Crystal	Symmetry	Case	Theory	Remark	Result
monoclinic HfO2	P21/c	Sr on Hf's site next to interstitial H, net spin 1 μB at charge 0 and 0 μB at charge -1	HSE06	one charge is never the lowest (negative U); from an extrapolated curve; such barriers missed their lab check, and real ones can be far lower	activation barrier for capture of an electron at charge 0, Marcus model 1.92 eV
diamond cubic Si	Fd-3m	Rh on Si's site, net spin 0 μB at charge +1 and 1 μB at charge 0	DD-r2SCAN	such barriers missed their lab check, and real ones can be far lower	activation barrier for capture of an electron at charge +1, Marcus model 0.27 eV; classical hole capture barrier at charge 0 from the configuration coordinate diagram 0.40 eV; activation barrier for capture of a hole at charge 0, Marcus model 0.25 eV